Calculated properties

amorphous HfO2 and amorphous SiO2 between TiN(001) electrodes with 1.7 more O per nm², N atom (bonded to 5 Ti at 2.07 to 2.19 Å and 1 La at 2.85 Å; bonded to the added La; in the electrode's outer plane against the amorphous HfO2) at La on Hf's site (2.9 Å into the amorphous HfO2 from the electrode's outer plane) in a stack / PBEsol ΔSCF on r2SCAN geometries (remark: atoms' shifts narrowly missed their lab check; one small model of the interface; includes a wider rearrangement of the stack) / N 1s BE (vs. EF, calibrated to one measured line) 397.02 eV / ΔEB(N 1s) relative to the electrode-interior average without the defect -0.38 eV / initial-state component of the N 1s binding-energy shift, referenced to the average peak position inside the electrode in the defect-free structure -0.28 eV / total minus initial-state N 1s core-level shift, both measured from the mean line inside the electrode in the defect-free model -0.10 eV
amorphous InGaZnO4, Zn atom (bonded to 4 O; 3.09 Å from the defect) at an O vacancy (charge 0; the missing O was bonded to 3 In; nearest metals In at 1.7 Å, In at 1.8 Å, In at 2.1 Å, Zn at 3.1 Å and In at 3.2 Å) / HSE06 on r2SCAN geometries (remark: such values missed their lab check; a learned potential made the glass) / ⁶⁷Zn NMR quadrupolar coupling parameter C_Q 28.8 MHz
a 4-atom W cluster on monolayer MoTe2, lowest form found, unreacted with the surface / HSE06+D3(BJ)//r2SCAN+rVV10 (remark: the same calculation in r2SCAN+rVV10 missed its lab check; an atom lies within the surface; includes the cost of raising sunken adatoms to the surface; rests on an intact structure that is metastable against reacting with the surface) / Eb = [n E_adatom/slab − E_cluster/slab − (n − 1) E_slab]/n -1.19 eV
clean RuAl(110) surface, S atom (bonded to H and C, and to 2 Ru of the surface) of intact adsorbed MeSH, adsorbate coverage of 1.00 per nm² / PBEsol ΔSCF on r2SCAN+rVV10 geometries (remark: not checked against measurements; at best metastable, as a reacted form is lower) / core-level S 2p3/2 binding-energy shift (relative to S bonded to H and C in gaseous MeSH, after adding the adsorbate-free surface's work function) -0.51 eV
amorphous SiO2 with 4.1 OH per nm², O atom (in a molecule with no bond to the surface; bonded to C; accepting 2 H bonds from O) of intact adsorbed benzaldehyde, coverage 0.69 per nm² / PBEsol ΔSCF on r2SCAN+rVV10 geometries (remark: not checked against measurements; one small patch, and a learned potential made the glass; the surface is metastable, as it has a lower form; at best metastable, as a reacted form is lower) / core-level O 1s binding-energy shift (relative to O bonded to C in gaseous benzaldehyde) 0.60 eV
SiH2Cl2(ads) on Rh(211) / detailed balance with unit sticking on r2SCAN+rVV10//rev-vdW-DF2 (remark: the same calculation in rev-vdW-DF2 missed its lab check on binding energies; the slab's lower magnetic state isn't used) / log10 k_des (s⁻¹) at 200 °C 5.0 / log10 k_des (s⁻¹) at 300 °C 6.9 / log10 k_des (s⁻¹) at 400 °C 8.2
tausonite (SrTiO3), interstitial Ta (Ta(i)) / r2SCAN with HSE06 band edges + a polaron self-interaction correction (remark: a lower state may be missing; an unsure finite-size correction; such peaks were too low in GaN) / emission peak energy for radiative hole capture in charge state +4 2.31 eV
La3In4Ge (I4/mcm), structure optimized with r2SCAN / HSE06 / ballistic conductance per unit area across the (001) plane 0.226 ×10¹⁵ S/m² / ballistic conductance per unit area across the (100) plane 0.262 ×10¹⁵ S/m² / ballistic conductance per unit area across the (110) plane 0.256 ×10¹⁵ S/m² / ballistic conductance per unit area across the (101) plane 0.253 ×10¹⁵ S/m² / ballistic conductance per unit area across the (111) plane 0.250 ×10¹⁵ S/m²
wurtzite ZnO(0001) film sandwiched between two Pd(111) electrodes under short-circuit boundary conditions, 8 cation planes in the film, lattice mismatch taken up by straining the fcc palladium, sharp-interface monodomain model / LDA on r2SCAN+rVV10 geometries (remark: not checked against measurements; sensitive to spin; a band edge is near the Fermi level in r2SCAN+rVV10, so carriers may spill into the film) / out-of-plane electric field in the film (negative when opposite to the polarization) 0.9 MV/cm
amorphous HfO2 with a surface OH density of 6.7 nm⁻², N atom (bonded to 2 C and Si) of intact adsorbed SiMe2(NMe2)2, adsorbate coverage of 0.84 per nm² / PBEsol ΔSCF on r2SCAN+rVV10 geometries (remark: its lab check passed, but had no case like this; one small patch, and a learned potential made the glass) / N 1s XPS binding energy referred to the vacuum level of the surface before adsorption and calibrated to a single measured peak 403.34 eV
C substituting for one Si atom at a depth of 3.2 Å in Si-terminated Mo3Si(110), optimized geometry has C off its nominal site / BEEF-vdW on rescaled rev-vdW-DF2 geometries (remark: the same calculation in rev-vdW-DF2 missed its lab check on pure metals) / ΔE for host + CH4(g) → host with C in place of one Si + 2 H2(g) + Si(s) 5.02 eV
C (Fd-3m), substitutional Zr (Zr(C)), under the most favourable growth conditions for the dopant, Δμ_Zr = -2.13 eV and Δμ_C = 0.12 eV relative to the elemental phases / r2SCAN with HSE06 band edges (remark: not converged with the cell's size; not checked against measurements) / E_f(q = +1, EF = E_VBM) 15.05 eV / E_f(q = 0, EF = E_VBM) 15.74 eV / E_f(q = -1, EF = E_VBM) 20.50 eV / E_f(q = -2, EF = E_VBM) 26.63 eV / formation energy with the Fermi level at midgap 15.74 eV
TaCl5/NiSi(010), clean surface, Pnma setting (b shortest), coverage 0.89 per nm², reacted: split into TaCl3 (on Ni and Si) and 2 × Cl (on Si), 2 Ta-Cl bonds opened / r2SCAN+rVV10 (remark: not checked against measurements; the thin slab distorts; the surface is metastable, as it has a lower form; other products may be lower) / adsorption energy of the reacted state relative to the gas-phase molecule (negative if exothermic) -3.23 eV
W at the Σ3 (110) twist grain boundary in bcc Mo, one solute atom per 0.84 nm² / RPBE (remark: only its sign in r2SCAN was checked against measurements) / change in Griffith work of interfacial separation per solute atom (Rice-Wang, negative if embrittling), solute at the energetically preferred site on either fracture surface 0.00 eV
amorphous phase of In-Ga-Zn-O with 4:2:3 cation stoichiometry, In atom (bonded to 6 O at 2.13 to 2.28 Å), pristine, quenched model 4 / HSE06 on r2SCAN geometries (remark: such values missed their lab check, which had only other elements; a learned potential made the glass) / QCC C_Q for In-115 -138 MHz
CoSi (P2_13), F bound to the Si vacancy, F adjacent to 6 Co and 3 Si / r2SCAN (remark: rough, from a coarse k-mesh) / Ω_rel 2.3 Å³
Sc-substituted wurtzite GaN (16.7% cation-site substitution), film orientation (0001), -3% biaxial strain, Ga40Sc8N48 simulation cell, one quasi-random structure / r2SCAN (remark: not checked against measurements) / piezoelectrically stiffened longitudinal sound velocity along the c axis 8.10 km s⁻¹
fully strained (unrelaxed in-plane) epitaxial Zn layer on Pd(100) / PBEsol (remark: the same calculation in r2SCAN+rVV10 missed its lab check on wetting) / wetting energy per atom for monolayer 1 (relative to unstrained bulk metal, negative if wetting is favorable) -1.07 eV / energy cost per atom of growing monolayer 2 from strain-free bulk metal 0.06 eV / energy cost per atom of growing monolayer 3 from strain-free bulk metal 0.07 eV / γ(1 ML/substrate) − γ(bare substrate), with μ_metal = E_bulk -2.28 J/m2 / first-layer binding energy per atom with respect to isolated gas-phase atoms (positive if bound) 2.65 eV / E_buried − E_overlayer per film atom, for the first monolayer under the top substrate layer -0.28 eV
Sb(OEt)3 adsorbed on bare Cu(111), coverage 0.67 × 10¹⁴ cm⁻², molecular state / r2SCAN+rVV10 (remark: this method missed its lab check; partly dissociated, with a bond stretched by over 18%) / ΔE_ads (negative means binding) -2.25 eV
stepped 4H-SiC(000-1) surface with bilayer steps, H-terminated except at the reaction site, reaction GeH4(g) → GeH3* + H* (dissociative adsorption) at two neighbouring atoms of a step's edge (bare Si and bare Si), periodic surface cell, 2.62 nm² / RPBE//r2SCAN+rVV10 (remark: r2SCAN+rVV10 missed its lab check on barriers; a barrierless path may exist; a spin crossing wasn't calculated; its electronic state is in doubt) / reverse reaction barrier 2.61 eV
ZnO (P63mc), inversion domain boundary of the type IDB* on (10-10), under 2% compressive biaxial strain in the plane, repeated every 32 Å / HSE06 on r2SCAN geometries (remark: not checked against measurements) / calculated band gap of the perfect crystal 2.552 eV
diamond cubic Si (Fd-3m), interstitial Ag (Ag(i)), in the lowest-energy configuration along its migration path / PBEsol (remark: the same calculation in r2SCAN missed its lab check) / principal value of the isotropic elastic dipole tensor, P, for q = +1 and EF = E_VBM (positive = expansive) 8.0 eV
non-crystalline Ga-Zn oxide of metal composition Ga:Zn = 2:1, Ga atom (bonded to 4 O; 3.58 Å from the defect) at an O vacancy holding one H (charge -1; as H on metal; the missing O was bonded to 2 Ga and 2 Zn; nearest metals Ga at 1.1 Å, Ga at 1.7 Å, Zn at 2.5 Å, Ga at 3.2 Å and Zn at 3.4 Å) / r2SCAN (remark: such values missed their lab check; a learned potential made the glass; metals trap two of the electrons, and in HSE06 such forms are almost never as stable as charge +1; includes a lasting rearrangement of the glass) / ⁷¹Ga NMR quadrupolar coupling parameter C_Q 22.6 MHz / quadrupole asymmetry parameter η 0.14
H/Ru(0001) (1 ML, fcc hollow), surface Ru atom (bonded to 3 H and 9 Ru, and to C of the adsorbate; level with the adsorbate-free surface's top heavy atom) beside intact adsorbed 3-hexyne, adsorbate coverage of 0.99 per nm² / PBEsol ΔSCF on r2SCAN+rVV10 geometries (remark: its lab check passed, but had no case like this; at best metastable, as a reacted form is lower; a bond of the surface opens) / Ru 3d5/2 BE (vs. EF, one-point calibration to experiment) 279.87 eV / Ru 3d5/2 core-level shift with respect to the substrate line -0.12 eV